Computed values

Task: estimate the r²SCAN result for Cu18In9Ga8CmO36 (space group P-3m1, #164).
Answer: shear modulus 45 GPa and Young's modulus 122 GPa

Task: estimate the r²SCAN result for InW2O6 (space group Ima2, #46).
Answer: net moment 0.00 μB per atom

Q: What does r²SCANh give for Sr32Ge8N31H (space group P1, #1)?
A: The volume is 18.2 Å³ per atom.

Task: estimate the r²SCAN+rVV10 result for KYS2 (space group R-3m, #166).
Answer: hole mass in the lightest direction 0.64 mₑ, hole mass in the heaviest direction 3.73 mₑ, distance from the holes' edge to the other spin's 0.00 eV and holes' distance to the next band at their edge 0.00 eV

Task: estimate the r²SCAN result for Mg3B2N4 (space group Ccce, #68).
Answer: net moment 0.00 μB per atom

Task: estimate the r²SCAN+rVV10 result for B4AsP3 (space group P6_3mc, #186).
Answer: density 3.62 g/cm³, energy above competing phases 22 meV/atom and cohesive energy 5.24 eV/atom

Task: estimate the r²SCAN+rVV10 result for Sr3Th2Sn2As6 (space group R-3m, #166).
Answer: bulk modulus 57 GPa

Q: What does r²SCANh give for Zr2N2Po (space group P42/nmc)?
A: The volume is 20.2 Å³ per atom.

Task: estimate the r²SCAN result for Li2Pt2Ti2O9 (space group P-1, #2).
Answer: shear modulus 69 GPa and Young's modulus 179 GPa

Q: What does r²SCAN give for MgHfAs2 (space group R-3m)?
A: The shear modulus is 50 GPa and the Young's modulus is 126 GPa.

Task: estimate the LDA against the same mixture relaxed again result for lead metaborate (space group Pbcn, #60) (compare: mixture).
Answer: energy in LDA above the mixture of its competing phases 83 meV per atom

Q: What does r²SCAN give for Ti4Ge4AsTe3 (space group P4mm, #99)?
A: The shear modulus is 66 GPa and the Young's modulus is 161 GPa.

Task: estimate the r²SCAN+rVV10 result for CuBeGaSe3 (space group P2_1, #4).
Answer: density 5.26 g/cm³, energy above competing phases 28 meV/atom and cohesive energy 3.84 eV/atom

Task: estimate the r²SCAN result for Hf3Au2N2 (space group P3m1, #156).
Answer: net moment 0.00 μB per atom

Q: What does r²SCAN give for InSnNb2S4 (space group P3m1, #156)?
A: The density is 5.32 g/cm³, the energy above competing phases is 81 meV/atom, the cohesive energy is 4.74 eV/atom and the states at Fermi level is 0.45 per eV per atom.

Q: What does r²SCAN+rVV10 give for the I-copper tungsten sulfide(0 0 1) surface?
A: The semilocal electron affinity is 4.23 eV and the semilocal ionisation energy is 5.85 eV.

Q: What does r²SCAN give for CsNb3O8 (space group Cmcm, #63)?
A: The shear modulus is 16 GPa and the Young's modulus is 45 GPa.

Task: estimate the r²SCAN result for Mn2Co2PtSb2 (space group P-4m2, #115).
Answer: energy of formation -0.26 eV per atom

Q: What does r²SCAN give for Ba6Ga2O9 (space group I4/m, #87)?
A: The volume is 18.0 Å³ per atom.

Task: estimate the r²SCAN result for Ba24In15SbP32 (space group P1, #1).
Answer: net moment 0.00 μB per atom

Task: estimate the rev-vdW-DF2 result for Cs3Na2GeAs3 (space group C2/m, #12).
Answer: density 4.23 g/cm³ and energy above competing phases -19 meV/atom

Q: What does r²SCAN give for Mg9ScZr8N18 (space group C2/m, #12)?
A: The volume is 11.4 Å³ per atom.

Q: What does r²SCAN give for KZr2Au3Ga3 (space group P-6m2)?
A: The density is 8.74 g/cm³, the energy above competing phases is 14 meV/atom, the cohesive energy is 3.99 eV/atom and the states at Fermi level is 0.54 per eV per atom.

Q: What does DD-r²SCANH with spin-orbit coupling give for cesium tetrachloromercurate (space group Pnma, #62)?
A: The calculated band gap is 6.00 eV.

Task: estimate the HSE06 result for K8Zn4Ge4O15(O2) (space group P21).
Answer: calculated least direct gap 4.56 eV and calculated band gap with spin-orbit coupling 4.55 eV

Task: estimate the r²SCAN result for WAl12 (space group P3, #143).
Answer: shear modulus 67 GPa and Young's modulus 168 GPa

Q: What does HSE06 give for Ca3Al2O6 (space group I4/mmm)?
A: The calculated band gap is 4.21 eV.

Task: estimate the r²SCAN+U result for NiGe(OH)6 (space group R-3, #148).
Answer: volume 7.4 Å³ per atom

Task: estimate the the study of a defect (r²SCAN, against HSE06's band edges, with one trapped carrier's self-interaction removed) result for the B_Si defect in AgInSi2O6 (space group C2/c, #15).
Answer: defect's formation energy in mid-gap, under the growth that favours it 0.84 eV

Q: What does r²SCANh give for SrCa2PSI (space group P3m1)?
A: The calculated band gap is 2.22 eV.

Task: estimate the the study of doping limits (r²SCAN+rVV10, against HSE06's band edges) result for Cu2Mg8S9 (space group P-31m, #162).
Answer: p-type doping limit above the valence-band top 0.78 eV and n-type doping limit below the conduction-band bottom 1.76 eV

Q: What does r²SCAN+rVV10 give for BiTa3Nb15Sb10Te31 (space group P3m1)?
A: The density is 8.44 g/cm³, the energy above competing phases is 17 meV/atom, the cohesive energy is 4.37 eV/atom and the states at Fermi level is 0.12 per eV per atom.